[RPBE on r2SCAN geometries] orthorhombic ZrSi2 (Cmcm), V dissolved, chemical-potential range limited by precipitation of the pure elements or by vacancies forming spontaneously, without other compounds as competing phases (remark: the same calculation in r2SCAN missed its lab check; this route is in doubt): Zr-rich equilibrium activation enthalpy of diffusion via V_Zr, with its most stable site as the zero of energy = 8.37 eV, equilibrium activation energy Q for diffusion via Zr vacancies in the Si-rich limit, measured from its lowest-energy site = 5.41 eV
[r2SCAN] ZrC (Fm-3m), dissolved Cd, rich limits set by the pure elements or spontaneous vacancies, ignoring other compounds (remark: this method missed its lab check; this route is in doubt): Zr-rich equilibrium activation enthalpy of diffusion via V_Zr, with its most stable site as the zero of energy = 11.22 eV, equilibrium activation energy Q for diffusion via Zr vacancies in the C-rich limit, measured from its lowest-energy site = 8.10 eV